Calculated properties

## Nb3AsP2 (Cm), Cm order with 50% unlike pairs
r2SCAN results
remark: doubtful: it includes the strain energy of another functional's geometry
energy relative to the Cm order with 25% unlike pairs: 3.072 meV/atom